Computed values

Rh2CuSb in I4/mmm by r2SCAN meta-GGA => spectral width of the hyperbolic regime 0.00 eV, absorptive part ε2 of the interband dielectric function averaged from 800 to 2500 nm 16
Ba2ZnHfTe5 in Cmc21 by r2SCAN+SOC => spin splitting ΔEVB 7 meV, linear-in-k valence-band spin-splitting parameter 0.36 eV Å, conduction-band spin splitting Δc 0.00 meV, conduction-band spin-splitting constant α 0.15 eV Å